DFT results

Crystal, Symmetry, Method, Density of electronic states at ε_F [per eV per atom]
CrMg2B6, #55, DFT (r2SCAN), 0.084
Fe4Ni3Si, Immm, DFT (r2SCAN), 0.56
ordered CoSb0.25As0.75, #6, DFT (r2SCAN), 0.48
Sn6MgLa, #123, DFT (r2SCAN), 0.49
Au2Nb2Ta3, #2, DFT (r2SCAN), 0.75
W3VTa4, #47, DFT (r2SCAN), 0.76
CoTiZr, #74, DFT (r2SCAN), 0.71
MnTa4Se8, P63/mmc, DFT (r2SCAN), 0.24
layered perovskite RuSr2O4, -, DFT (r2SCAN), 0.22
ZrLaTe3, #12, r2SCAN+rVV10, 0.26
Nb2Co7, Fmmm, DFT (r2SCAN), 1.00
CuPd2Mn, #123, DFT (r2SCAN), 0.27
ZnFe6Ge6, #191, DFT (r2SCAN), 0.35
Ga3Nb3Ti7Sb3, #189, DFT (r2SCAN), 0.61
Al7Ag2La2Ca, #166, DFT (r2SCAN), 0.42
In2CoY6, #44, DFT (r2SCAN), 0.48